DFT results

K5AuAsP in P63mc
functional: revPBE
E_form: -0.41 eV per atom

scandium tantalate (ScTaO4) in Cmc21
functional: r2SCAN
remark: doubtful: it includes the strain energy of another functional's geometry
E_form: -3.36 eV per atom

AlAs4GaIn2 in Cm
functional: PBEsol
E_form: -0.26 eV per atom

W2GeSi3 in Amm2
functional: PBEsol
remark: doubtful: it includes the strain energy of another functional's geometry
E_form: -0.32 eV per atom

NiPd in C2/m
functional: MACE-MPA-0 (machine-learned potential)
E_form: 0.03 eV per atom

TiS2 in I-42d
functional: PBEsol
E_form: -1.05 eV per atom
expt.: TiS2 (P-3m1): formation enthalpy = -407.1 kJ/mol (298 K)

ordered Si1.5Ge0.5C in C2
functional: r2SCAN
remark: doubtful: it includes the strain energy of another functional's geometry
E_form: 0.09 eV per atom

Al3GaN3P in P3m1
functional: revPBE
remark: doubtful: it includes the strain energy of another functional's geometry
E_form: -0.74 eV per atom

In2N4ScY in Pmm2
functional: PBE
remark: doubtful: it includes the strain energy of another functional's geometry
E_form: -0.71 eV per atom

ordered GaAs0.25P0.75 in P-43m
functional: PBE+D3(BJ)
E_form: -0.36 eV per atom

lead chloride (PbCl2) in Fm-3m
functional: MACE-MPA-0 (machine-learned potential)
E_form: -1.29 eV per atom
expt.: PbCl2 (PbCl2 type): formation enthalpy = -85.9 kcal/mol (298 K)

ordered GeSe0.5Te0.5 in P21/m, atomically thin sheet, 1 layer thick
functional: SevenNet-0 (machine-learned potential)
remark: doubtful: it includes the strain energy of another functional's geometry
E_form: -0.12 eV per atom

La3Y3Nb2O14 in C2
functional: MACE-MPA-0 (machine-learned potential)
E_form: -3.44 eV per atom

Ge2NCl in Pmn21, sheet, 1 layer
functional: MACE-MPA-0 (machine-learned potential)
remark: doubtful: it includes the strain energy of another functional's geometry
E_form: -0.16 eV per atom

WIr3O8 in P2/m
functional: PBE
E_form: -1.06 eV per atom

AlAs4Ga3InP in Cm
functional: LAK
remark: doubtful: it includes the strain energy of another functional's geometry
E_form: -0.49 eV per atom

V3Bi2 in R-3m
functional: optB86b-vdW
remark: doubtful: it includes the strain energy of another functional's geometry
E_form: 0.14 eV per atom

MgSn5O6 in Pm
functional: MACE-MPA-0+D3(BJ) (machine-learned potential)
E_form: -1.64 eV per atom

CoNi3Si8 in Pm-3m
functional: PBE
E_form: -0.41 eV per atom

Ge5C3 in P-43m
functional: PBE
E_form: 0.60 eV per atom

Al2KNaTe4 in I422
functional: PBEsol
E_form: -0.70 eV per atom

Sc2ZnSnO6 in R3
functional: PBEsol
E_form: -2.60 eV per atom

Li2NbO6Ta in C2
functional: LDA
remark: doubtful: it includes the strain energy of another functional's geometry
E_form: -2.98 eV per atom

LaB2O4Br in P-1
functional: MACE-MPA-0 (machine-learned potential)
E_form: -2.83 eV per atom